Simulation summary

1. MgCd2S2Te in P3m1, (11-20) surface, 6.4 Å film: r²SCAN electron affinity χ 3.57 eV
2. TiIrO4 in I41md, (110) surface, 9.3 Å film: HSE06 electron affinity χ 6.63 eV
3. CsAcS2 (11-20) surface in R-3m, thickness t = 6.6 Å: HSE06 electron affinity χ 1.69 eV
4. Cu2CdSiS3Se in Cm, (010) surface, 3.9 Å film: HSE06 electron affinity χ 3.50 eV
5. CsInBr3 in Fm-3m, (110) surface, 8.0 Å film: HISS electron affinity χ 3.58 eV
6. Li3LaAs2, (10-10)-cut slab, roughly 11 Å in thickness, outermost Li sites occupied by Ag: HSE06 electron affinity χ 4.42 eV
7. Sr4SbTe2Cl (1 0 0) surface in I4/mmm, thickness t = 16.3 Å: PBEsol+D3(BJ) electron affinity χ 1.96 eV
8. Cd2Zn3S2Te3 (11-20) surface in R3m, thickness t = 6.3 Å: GGA-PBEsol electron affinity χ 3.77 eV
9. AuPS2, sheet: MS0 (remark: doubtful) electron affinity χ 3.65 eV
10. CaCrO3, (001)-cut slab, roughly 8 Å in thickness, outermost O sites occupied by S: HSE06 (remark: doubtful) electron affinity χ 5.36 eV
11. PtTeSe4, neutral vacancy on the Se sublattice (V(Se)) (next to 2 Pt and 1 Te) in a sheet, simulation box of 36 atoms: SG4 electron affinity χ 4.69 eV
12. Sc2Te3 (0 1 0) surface in C2/m, thickness t = 18.2 Å: LDA electron affinity χ 4.64 eV
13. Ga4AlN3P2 (1 0 0) surface in C2, thickness t = 3.8 Å: vdW-DF3-opt2 electron affinity χ 4.82 eV
14. TiVO4 (0 1 0) surface in Imm2, thickness t = 5.6 Å: HSE06 electron affinity χ 4.35 eV
15. Ge6SiC (11-20) surface in R3m, thickness t = 7.6 Å: rev-vdW-DF2 electron affinity χ 4.27 eV
16. PbBi2S4 in R-3m, free-standing 2D crystal, 1-layer: HISS+SOC electron affinity χ 5.77 eV